Compound; Case; Method; Remark; ¹¹⁵In quadrupolar coupling constant C_Q [MHz]
a-InGaZnO4 model prepared by cooling at 3 K/ps; In atom (bonded to 7 O at 2.14 to 2.46 Å), non-defective cell, melt-quench realization 7; HSE06 on r²SCAN geometries; "such values missed their lab check, which had only other elements; a learned potential made the glass"; -135